First-principles data

Calculations on FeNiRh2 (space group I-4m2) with r2SCAN yield a colour CIELAB (L*) of 87, a colour CIELAB (a*) of 0.00, a colour CIELAB (b*) of 2 and a colour CIELAB (C*) of 2.
Calculations on TiPd2Pt9 (space group P4/mmm) with r2SCAN yield a colour CIELAB (L*) of 87, a colour CIELAB (a*) of 0.00, a colour CIELAB (b*) of 5 and a colour CIELAB (C*) of 5.
With r2SCAN, we obtain for orthorhombic Ba3Ag9Ga2 (space group Immm, #71) a colour CIELAB (L*) of 84, a colour CIELAB (a*) of 1, a colour CIELAB (b*) of 0.00 and a colour CIELAB (C*) of 1.
Calculations on tetragonal MnNi5Sb (space group P4/mmm, #123) with r2SCAN yield a colour CIELAB (L*) of 84, a colour CIELAB (a*) of -1, a colour CIELAB (b*) of 7 and a colour CIELAB (C*) of 7.